[r²SCAN] Sc2Te (space group #139), Sc_Te^{0}, 30-atom supercell: density of states within about 0.4 eV of the Fermi level = 0.948 states/eV per atom
[HSE06] BeHg3Se2Te2 (space group Pmm2), Sb substituting for Se (next to 4 Hg), 1 in 8 (remark: doubtful: it includes the strain energy of another functional's geometry): substitution energy = 1.37 eV
[PBEsol] Pt9Cu2Ga (space group #123), v_Pt^{0} (site 1 of 4), pure-element reservoirs, 48-atom supercell: formation energy = 0.85 eV
[optB86b-vdW] Zr3TiS4Se4 (space group #8) (remark: doubtful: it includes the strain energy of another functional's geometry): energy of mixing from ZrSSe and TiSSe in the P63mc structure = 16.33 meV/atom
[HSE06] Ca2Ga2O5 (space group #46), Cd_Ga (4-fold site), x_Cd = 25%: largest spin moment on one atom = 0.227 μB
[HSE06] Sc4Al3N7 (space group #12), v_Al^{0} (site 2 of 2), 42-atom supercell (remark: doubtful: the moment doesn't fit the electron count, so bands are partly filled on this k-mesh): computed widest gap near the Fermi level = 1.475 eV, computed gap between filled and empty levels = 0.000 eV, net spin moment of the cell = 2 μB, largest spin moment on one atom = 0.376 μB
[TM] Cr2GaC (space group #166): density of states within about 0.2 eV of the Fermi level = 0.624 states/eV per atom, mean Fermi velocity = 2.621 10⁵ m/s, spin polarisation near the Fermi level = -14.43 %, largest spin moment on one atom = 0.889 μB
[r²SCAN] Al5GaP2As4 (space group C2): formation energy = -0.25 eV/atom
[r²SCAN] FeSb2O6(100) surface (space group #136), t_film = 9.4 Å: mean distance to the nearest neighbour = 1.965 Å, distance between the film's outermost nuclei = 8.961 Å, shortest distance between two atoms = 1.891 Å
[PET-OMAD-S (machine-learned potential)] Hf3Ti2In(010) surface (space group #65), t_film = 13.2 Å: surface energy = 2.00 J/m2
[PBEsol] Cs2CaClI3(010) surface (space group #71), t_film = 6.0 Å: ionization potential = 5.83 eV
[TM] TiIrGe (space group #190), v_Ti^{0}, 36-atom supercell: density of states within about 0.4 eV of the Fermi level = 0.503 states/eV per atom
[r²SCAN] LaIrGe2 (space group Cmcm), (001) surface, 4.4 Å film: surface energy = 1.09 J/m2
[HSE06] CsPbI3 (space group #63): computed band gap = 3.09 eV
[PBEsol] L12 AuCu3, Al_Cu, 1 in every 24 substituted (remark: doubtful): density of states within about 0.4 eV of the Fermi level = 0.305 states/eV per atom
[AM05] zincblende BaS: longitudinal speed of sound in a polycrystal = 3.308 km/s, transverse speed of sound in a polycrystal = 1.137 km/s, elastic Debye temperature = 110.1 K